DFT results

La3FeSb (Pm-3m) by r2SCAN+rVV10 -> mean Bader charge on lanthanum atoms 0.97 e, mean Bader charge on iron atoms -1.10 e, mean Bader charge on antimony atoms -1.82 e
C₂₈H₁₈Br₄CuF₂N₂O₂ (No. 5) by r2SCAN+rVV10 -> net spin moment 0.02 Bohr magnetons per atom
TlGeBrF2 (P21/m) by r2SCAN+rVV10 -> effective electron mass at 18° to the a direction 0.30 m0, b-axis electron effective mass 1.0 m0, me* (18° from c*) 2.1 m0
CaCO₃-IIIb by DFT-HSE06 -> theoretical direct band gap 7.16 eV, theoretical Eg^SOC 7.10 eV
silver bismuth vanadium oxide (AgBiVO₅) (No. 2) by DFT-r2SCAN -> dE_g/dP -5.1 meV/GPa, theoretical change in band gap per unit volumetric strain 0.29 eV, theoretical change in the smallest direct energy gap per unit volumetric strain 0.33 eV, normalized volume derivative of the magnetic moment, (V/M)(dM/dV) 0.23, K 56.5 GPa
Hf₂Ni₃CuIn₂ intermetallic (No. 156) by DFT-r2SCAN -> modulus of elasticity in shear 63.4 GPa, tensile modulus 167 GPa, Poisson ratio 0.31, mass density 10.8 g/cm^3, K 150 GPa, AU 0.08
Co₃O₂F₄ (No. 2) by r2SCAN+U -> theoretical direct band gap 0.97 eV
potassium bismuth cadmium bromide (KBiCdBr₆) (No. 163) by r2SCAN+rVV10 -> principal EFG component Vzz at the K site -0.159 ×10²¹ V/m², η of the EFG at K 0.00, abs(CQ) for K 0.232 MHz, max. NQR freq. (K) 0.116 MHz, principal EFG component Vzz at the Bi site 0.52 ×10²¹ V/m², η of the EFG at Bi 0.00
Hf2TaC3 (Pnma) by DFT-r2SCAN -> principal EFG component Vzz at the Ta site 6.21 ×10²¹ V/m², η of the EFG at Ta 0.89, abs(CQ) for Ta 476 MHz, max. NQR freq. (Ta) 93.3 MHz
Co2VO3(PO4) (Cm) by r2SCAN+U shifted to the HSE06 gap -> long-wavelength limit of the optical refractive index n∞ 2.05, ε_inf 4.20, index of refraction at 589 nm 2.14, optical birefringence (λ → ∞) 0.115, 589 nm birefringence 0.140, Abbe no. 13
yttrium gold selenide (Y₅AuSe₄) (No. 87) by DFT-HSE06 -> theoretical Eg^SOC 0.00 eV
BiSr₄AsN (No. 63) by r2SCAN+rVV10 -> DOS(EF) 0.53 per eV per atom
Ba₂Zn₃Al₂ intermetallic (No. 12) by DFT-r2SCAN -> abs(CQ) for Al 5.47 MHz, max. NQR freq. (Al) 1.61 MHz
BaAu5In (R-3m) by DFT-HSE06 -> theoretical band gap 0.00 eV
ZrAg₃Br₂Cl₆ (No. 12) by r2SCAN+rVV10 -> atomic volume 25.0 Å^3/atom
C₁₀H₈CuN₂O₆PV (No. 2) by r2SCAN+rVV10 -> occupation n_2p per O atom 4.9, O 2p-band center vs. VBM (occupied states) -3.30 eV
zirconium nickel sulfide (Zr₃NiS) (No. 62) by DFT-r2SCAN -> abs(CQ) for S 3.48 MHz, max. NQR freq. (S) 1.96 MHz
rubidium barium magnesium fluoride (RbBa₂Mg₂F₉) (No. 160) by DFT-r2SCAN -> atomic volume 14.4 Å^3/atom
In₃AgP₂Se₂ (No. 115) by r2SCAN+rVV10 shifted to the HSE06 gap -> long-wavelength limit of the optical refractive index n∞ 2.89, ε_inf 8.34, index of refraction at 589 nm 3.11, optical birefringence (λ → ∞) 0.026, 589 nm birefringence 0.118, direct absorption onset at α = 1 μm⁻¹ 0.98 eV
Sr₄Pd₂Ag₅ intermetallic (No. 10) by DFT-r2SCAN -> ε2 at 0.5 eV excluding the intraband (Drude) term 29, ε2 at 0.75 eV excluding the intraband (Drude) term 21, ε2 at 1 eV excluding the intraband (Drude) term 15, ε2 at 1.25 eV excluding the intraband (Drude) term 13, ε2 at 1.5 eV excluding the intraband (Drude) term 14, ε2 at 2 eV excluding the intraband (Drude) term 11
ordered BaGa₀.₅Al₁.₅ (No. 25) by DFT-r2SCAN -> principal EFG component Vzz at the Ga site 6.41 ×10²¹ V/m², η of the EFG at Ga 0.04, abs(CQ) for Ga 26.5 MHz, max. NQR freq. (Ga) 13.2 MHz
palladium indium antimonide (Pd₄InSb) (No. 62) by DFT-r2SCAN -> DOS(EF) 0.25 per eV per atom
europium iridium germanide (EuIrGe₂) (No. 63) by DFT-r2SCAN -> 44 component of the elastic stiffness tensor in Voigt notation 38.0 GPa, 55 component of the elastic stiffness tensor in Voigt notation 22.0 GPa, 66 component of the elastic stiffness tensor in Voigt notation 29.7 GPa
La₂HfIn₉ intermetallic (No. 123) by DFT-r2SCAN -> ε2 at 3 eV excluding the intraband (Drude) term 11, ε2 at 5 eV excluding the intraband (Drude) term 8.7
Mn₂CuAu₉ intermetallic (No. 123) by DFT-r2SCAN -> formation energy per atom -0.14 eV atom⁻¹
lead osmium fluoride (PbOsF₆) (No. 2) by DFT-r2SCAN -> occupation n_2p per F atom 5.6, F 2p-band center vs. VBM (occupied states) -5.66 eV
calcium chromium fluoride (Ca₂CrF₆) (No. 136) by r2SCAN+U -> energy separation between the spin-up and spin-down valence band maxima 5.00 eV, opposite-spin conduction band edge above the CBM 0.78 eV
B2 ZnSm by DFT-r2SCAN -> Sm 5d contribution to N(EF) in states per eV per Sm atom 1.71, Zn 3d contribution to N(EF) in states per eV per Zn atom 0.024
Na₂Mg(H₂P₂O₇)₂·4H₂O (No. 11) by r2SCAN+rVV10 -> conduction-band effective mass 0.53 m0
TlAgAu2F8 (I-4) by DFT-r2SCAN -> energy separation ΔE to the next valence band 0.03 eV
YZrBi (P4/nmm) by r2SCAN+rVV10 -> 11 component of the elastic stiffness tensor in Voigt notation 111 GPa, 12 component of the elastic stiffness tensor in Voigt notation 75.3 GPa, 13 component of the elastic stiffness tensor in Voigt notation 54.9 GPa, 33 component of the elastic stiffness tensor in Voigt notation 132 GPa, 44 component of the elastic stiffness tensor in Voigt notation 41.1 GPa, 66 component of the elastic stiffness tensor in Voigt notation 74.4 GPa
Ni₄Y₂Ge₃P (No. 99) by DFT-r2SCAN -> average Bader volume per Y atom 14.8 Å^3, average Bader volume per Ni atom 13.3 Å^3, average Bader volume per Ge atom 17.8 Å^3, average Bader volume per P atom 17.7 Å^3